Calculated properties

With HSE06, we obtain for the (001) face of Ti3B3N [Cmcm] (7.5 Å thin film) a calculated bandgap of 0.00 eV. With WC, we obtain for V2CoPd [P4/mmm] a calculated bandgap of 0.00 eV. With r²SCAN, we obtain for the (100) face of AgCuTeO [P4/nmm] (11.3 Å thin film) a calculated bandgap of 0.00 eV. Experimentally, Fe2B (I4/mcm) has a band gap of 0 eV (a metal, no gap). With PBEsol+DMFT, we obtain for tetragonal iron hemiboride [I4/mcm] a calculated bandgap of 0.00 eV. Calculations on IrCo2AgAl4 [R-3m] with HSE06 yield a calculated bandgap of 0.00 eV. Calculations on the (11-20) surface of Mo4InGeC2 [P-6m2] (4.7 Å film) with GGA-PBEsol yield a calculated bandgap of 0.00 eV. Calculations on the (110) face of Ta2Co2AlSb [I-42d] (10.2 Å thin film) with HSE06 yield a calculated bandgap of 0.18 eV. With MS-PBEl, we obtain for Mg3Y3Au2Ga [P-62m] a calculated bandgap of 0.00 eV. With HISS, we obtain for the (311) face of L12 ScRh3 (4.7 Å thin film) a calculated bandgap of 0.00 eV. With GGA-PBEsol, we obtain for the (110) face of Ta3NbMn2 [P4/mmm] (8.7 Å thin film) a calculated bandgap of 0.00 eV. With HSE06, we obtain for the (010) face of KTlCdSnTe4 [I222] (4.2 Å thin film) a calculated bandgap of 1.63 eV. With HSE06, we obtain for the (001) surface of RuPd2NiGe2 [P42/nmc] (19.1 Å film) a calculated bandgap of 0.00 eV.